Simulation summary

Compound, Symmetry, Functional, Result
GaZn2Ti2, "Cmmm, no. 65", r2SCAN, occupation n_4p per Ga atom 2.5; centre of gravity of the occupied Ga 4p states with respect to the Fermi energy -3.29 eV
AgRhSrGe, "P4/nmm, no. 129", r2SCAN, occupation n_4d per Rh atom 8.4; centre of gravity of the occupied Rh 4d states with respect to the Fermi energy -3.00 eV; occupation n_4d per Ag atom 9.9; centre of gravity of the occupied Ag 4d states with respect to the Fermi energy -4.84 eV; occupation n_4s per Ge atom 1.5; centre of gravity of the occupied Ge 4s states with respect to the Fermi energy -8.99 eV
Zn2Mg3Sr, "P6/mmm, no. 191", r2SCAN, occupation n_3d per Zn atom 10; centre of gravity of the occupied Zn 3d states with respect to the Fermi energy -7.39 eV
CuLaO3, "Pnma, no. 62", r2SCAN, occupation n_2p per O atom 4.9; centre of gravity of the occupied O 2p states with respect to the top of the valence band -2.79 eV